PBEsol run on Nb4Ni3Pt in Fmm2 finished: DOS within ~0.4 eV of EF = 0.964 states/eV per atom
r2SCAN run on PtRu in R-3m, rhombohedral, (11-20) facet, 5.4 Å thick layer finished: mean nearest-neighbour (NN) spacing = 2.565 Å, vertical distance between the film's topmost and bottommost nuclei = 3.956 Å, shortest interatomic distance d_min = 2.537 Å
r2SCAN run on Au2RbCs in Amm2, orthorhombic finished: calculated energy gap = 0.4 eV
r2SCAN-L run on AuAg2 in P-62m, Li substituting for Au (site 1 of 2), 1 in 9 finished: DOS within ~0.4 eV of EF = 0.266 states/eV per atom
HSE06 run on Mn2Pt6Ni in Fmmm (remark: not the ground state) finished: DOS within ~0.4 eV of EF = 0.382 states/eV per atom, electron spin polarization in an energy window around EF = -0.23 %, largest atomic spin magnetic moment = 4.167 Bohr magnetons
vdW-DF-cx run on SnCdPb2Se4 in R3m, rhombohedral, (11-20) facet, 10.5 Å thick layer finished: electron affinity = 4.2 eV
HSE06 run on FeTaGe in P63mc, hexagonal finished: DOS within ~0.2 eV of EF = 0.300 states/eV per atom, electron spin polarization in an energy window around EF = -16.34 %, largest atomic spin magnetic moment = 2.471 Bohr magnetons
HSE06 run on Fe4HfGe6 in I-42m, tetragonal, (001) facet, 13.0 Å thick layer finished: IP = 5.3 eV